| Compound | System | Functional | Remark | Result |
|---|---|---|---|---|
| amorphous 2:1:1 indium-gallium-zinc oxide | O atom (bonded to 2 In and 2 Zn; 3.21 Å from the defect) at interstitial H (charge -1; as H on metal; nearest metals Zn at 1.7 Å, In at 2.0 Å, Ga at 2.7 Å, In at 3.2 Å and In at 3.3 Å) | HSE06 on r2SCAN geometries | such values missed their lab check; a learned potential made the glass; usually not the lowest form at this charge | quadrupole coupling C_Q of ¹⁷O -1.89 MHz |
| melt-quenched amorphous InGaZnO4 (quench rate 270 K/ps) | O atom (bonded to 1 In and 3 Zn at 1.97 to 2.11 Å), quenched sample no. 6, free of defects | r2SCAN | such values missed their lab check; a learned potential made the glass | quadrupole coupling C_Q of ¹⁷O 1.57 MHz; field-gradient asymmetry η 0.56 |
| amorphous 1:2:1 indium-gallium-zinc oxide | O atom (bonded to 3 Ga and 1 Zn; 3.22 Å from the defect) at interstitial H (charge -1; as a hydroxyl; nearest metals Ga at 2.5 Å, Ga at 2.6 Å, Ga at 2.6 Å, Ga at 2.6 Å and In at 2.6 Å) | HSE06 on r2SCAN geometries | such values missed their lab check; a learned potential made the glass; metals trap two of the electrons, and in HSE06 such forms are almost never as stable as charge +1 | quadrupole coupling C_Q of ¹⁷O 2.65 MHz |
| amorphous 2:3:1 indium-gallium-zinc oxide | O atom (bonded to 1 Ga and 2 Zn at 1.84 to 1.97 Å), quenched sample no. 1, free of defects | r2SCAN with semicore states | such values missed their lab check; a learned potential made the glass | quadrupole coupling C_Q of ¹⁷O 4.65 MHz |
| amorphous GaZnO_x (Ga/Zn = 1/5) | O atom (neighbours Ga at 1.91 Å (which has 4 O), Zn at 1.92 Å (4 O), Zn at 1.97 Å (3 O), Zn at 2.06 Å (3 O); 2.77 Å from the defect) at an O vacancy (charge 0; the missing O was bonded to 4 Zn; nearest metals Zn at 1.6 Å, Zn at 1.7 Å, Zn at 1.7 Å, Zn at 1.9 Å and Zn at 3.7 Å) | LAK on r2SCAN geometries | such values missed their lab check; a learned potential made the glass | quadrupole coupling C_Q of ¹⁷O -3.42 MHz; field-gradient asymmetry η 0.50 |
| amorphous 1:1:2 indium-gallium-zinc oxide | O atom (bonded to 1 In and 2 Zn at 1.89 to 2.03 Å), quenched sample no. 5, free of defects | r2SCAN with semicore states | such values missed their lab check; a learned potential made the glass | quadrupole coupling C_Q of ¹⁷O 4.43 MHz |
| In2O3 in the amorphous state | O atom (bonded to 3 In at 2.08 to 2.22 Å), quenched sample no. 4, free of defects | r2SCAN | such values missed their lab check; a learned potential made the glass | quadrupole coupling C_Q of ¹⁷O 4.18 MHz; field-gradient asymmetry η 0.40 |
| amorphous 5:1:3 indium-gallium-zinc oxide | O atom (bonded to 1 In and 2 Ga at 1.85 to 2.24 Å), quenched sample no. 3, free of defects | r2SCAN | such values missed their lab check; a learned potential made the glass | quadrupole coupling C_Q of ¹⁷O -4.77 MHz; field-gradient asymmetry η 0.86 |
| amorphous In-Ga-Zn oxide (In:Ga:Zn = 1:3:2) | O atom (bonded to 1 In, 1 Ga and 1 Zn; 3.01 Å from the defect) at an O vacancy (charge 0; the missing O was bonded to 2 Ga and 1 Zn; nearest metals Ga at 1.6 Å, Ga at 1.7 Å, Zn at 1.8 Å, Ga at 3.7 Å and Zn at 3.9 Å) | r2SCAN | such values missed their lab check; a learned potential made the glass | quadrupole coupling C_Q of ¹⁷O 5.25 MHz; field-gradient asymmetry η 0.67 |
| amorphous 4:2:3 indium-gallium-zinc oxide | O atom (bonded to 2 Ga and 2 Zn; 3.75 Å from the defect) at an O vacancy (charge +2; the missing O was bonded to 2 In, 1 Ga and 1 Zn; nearest metals Ga at 2.0 Å, In at 2.1 Å, In at 2.5 Å, Zn at 2.6 Å and Zn at 3.2 Å) | r2SCAN | such values missed their lab check; a learned potential made the glass | quadrupole coupling C_Q of ¹⁷O -2.54 MHz; field-gradient asymmetry η 0.65 |
| amorphous 2:1:2 indium-gallium-zinc oxide | O atom (bonded to 2 In, 1 Ga and 1 Zn; 3.53 Å from the defect) at interstitial H (charge +1; as a hydroxyl; nearest metals Ga at 2.3 Å, Ga at 2.3 Å, Zn at 2.7 Å, In at 2.8 Å and Zn at 3.0 Å) | HSE06 on r2SCAN geometries | such values missed their lab check; a learned potential made the glass | quadrupole coupling C_Q of ¹⁷O -3.50 MHz |
| amorphous InGaO_x (In/Ga = 1/2) | O atom (bonded to 4 Ga; 2.42 Å from the defect) at interstitial H (charge -1; as H on metal; nearest metals Ga at 1.5 Å, Ga at 2.1 Å, In at 2.8 Å, Ga at 2.8 Å and In at 2.9 Å) | LAK on r2SCAN geometries | such values missed their lab check; a learned potential made the glass; usually not the lowest form at this charge | quadrupole coupling C_Q of ¹⁷O 1.88 MHz |
| amorphous GaZnO_x (Ga/Zn = 5/1) | O atom (bonded to 3 Ga; 2.62 Å from the defect) at interstitial H (charge -1; as a hydroxyl; nearest metals Ga at 2.3 Å, Zn at 2.8 Å, Ga at 3.0 Å, Ga at 3.1 Å and Ga at 3.1 Å) | HSE06 on r2SCAN geometries | such values missed their lab check; a learned potential made the glass; metals trap two of the electrons, and in HSE06 such forms are almost never as stable as charge +1 | quadrupole coupling C_Q of ¹⁷O 5.35 MHz |
| amorphous InGaO_x (In/Ga = 3/1) | O atom (of a hydroxyl; neighbours In at 2.13 Å (which has 6 O), Ga at 2.20 Å (5 O), In at 2.25 Å (5 O); H at 0.972 Å; 0.97 Å from the defect) at interstitial H (charge +1; as a hydroxyl; nearest metals In at 2.8 Å, Ga at 2.9 Å, In at 2.9 Å, In at 3.1 Å and In at 3.1 Å) | HSE06 on r2SCAN geometries | such values missed their lab check; a learned potential made the glass; includes a lasting rearrangement of the glass | quadrupole coupling C_Q of ¹⁷O -6.41 MHz; field-gradient asymmetry η 0.28 |
| amorphous InZnO_x (In/Zn = 5/1) | O atom (bonded to 4 In; 3.87 Å from the defect) at interstitial H (charge +1; as a hydroxyl; nearest metals In at 2.6 Å, In at 2.7 Å, In at 2.7 Å, In at 2.8 Å and In at 3.0 Å) | LAK on r2SCAN geometries | such values missed their lab check; a learned potential made the glass | quadrupole coupling C_Q of ¹⁷O 2.84 MHz |
| amorphous 10:1:1 indium-gallium-zinc oxide | O atom (bonded to 4 In at 2.15 to 2.33 Å), quenched sample no. 4, free of defects | LAK on r2SCAN geometries | such values missed their lab check; a learned potential made the glass | quadrupole coupling C_Q of ¹⁷O -2.15 MHz |
| amorphous InGaO_x (In/Ga = 2/1) | O atom (bonded to 2 In and 1 Ga; 1.59 Å from the defect) at an O vacancy holding two H (charge +2; as one H on metal and a hydroxyl; the missing O was bonded to 4 In; nearest metals In at 2.1 Å, In at 2.2 Å, In at 2.3 Å, In at 2.6 Å and In at 3.6 Å) | LAK on r2SCAN geometries | such values missed their lab check; a learned potential made the glass | quadrupole coupling C_Q of ¹⁷O -2.77 MHz |
| amorphous 1:1:4 indium-gallium-zinc oxide | O atom (bonded to 1 In and 3 Zn at 1.94 to 2.13 Å), quenched sample no. 2, free of defects | LAK on r2SCAN geometries | such values missed their lab check; a learned potential made the glass | quadrupole coupling C_Q of ¹⁷O -2.48 MHz |
| amorphous 5:1:6 indium-gallium-zinc oxide | O atom (bonded to 2 In and 1 Ga; 3.59 Å from the defect) at an O vacancy (charge 0; the missing O was bonded to 4 In; nearest metals In at 1.5 Å, In at 2.1 Å, In at 2.2 Å, In at 2.6 Å and Zn at 3.7 Å) | LAK on r2SCAN geometries | such values missed their lab check; a learned potential made the glass | quadrupole coupling C_Q of ¹⁷O 3.17 MHz |
| amorphous 4:1:1 indium-gallium-zinc oxide | O atom (bonded to 2 In and 1 Ga; 3.73 Å from the defect) at interstitial H (charge -1; as a hydroxyl; nearest metals Ga at 2.4 Å, In at 2.6 Å, In at 2.7 Å, In at 2.8 Å and In at 3.2 Å) | LAK on r2SCAN geometries | such values missed their lab check; a learned potential made the glass; metals trap two of the electrons, and in HSE06 such forms are almost never as stable as charge +1; includes a lasting rearrangement of the glass | quadrupole coupling C_Q of ¹⁷O 5.45 MHz |
| amorphous Ga-Zn oxide (Ga:Zn = 1:2) | O atom (bonded to 1 Ga and 3 Zn; 3.25 Å from the defect) at interstitial H (charge +1; as a hydroxyl; nearest metals Ga at 2.4 Å, Zn at 2.5 Å, Zn at 2.6 Å, Ga at 2.8 Å and Zn at 3.1 Å) | HSE06 on r2SCAN geometries | such values missed their lab check; a learned potential made the glass | quadrupole coupling C_Q of ¹⁷O 2.51 MHz |
| amorphous 3:1:2 indium-gallium-zinc oxide | O atom (bonded to 2 In and 2 Zn at 2.05 to 2.18 Å), quenched sample no. 4, free of defects | LAK on r2SCAN geometries | such values missed their lab check; a learned potential made the glass | quadrupole coupling C_Q of ¹⁷O -1.49 MHz |
| amorphous In-Ga-Zn oxide (In:Ga:Zn = 3:1:1) | O atom (bonded to 2 In and 1 Zn; 3.06 Å from the defect) at interstitial H (charge -1; as a hydroxyl; nearest metals In at 2.7 Å, In at 2.8 Å, In at 2.9 Å, In at 3.0 Å and Zn at 3.1 Å) | LAK on r2SCAN geometries | such values missed their lab check; a learned potential made the glass; metals trap two of the electrons, and in HSE06 such forms are almost never as stable as charge +1; includes a lasting rearrangement of the glass | quadrupole coupling C_Q of ¹⁷O 4.20 MHz |
| Ga2O3 in the amorphous state | O atom (bonded to 3 Ga; 3.11 Å from the defect) at an O vacancy (charge 0; the missing O was bonded to 3 Ga; nearest metals Ga at 1.4 Å, Ga at 1.5 Å, Ga at 2.3 Å, Ga at 3.2 Å and Ga at 3.6 Å) | r2SCAN | such values missed their lab check; a learned potential made the glass | quadrupole coupling C_Q of ¹⁷O 5.52 MHz; field-gradient asymmetry η 0.49 |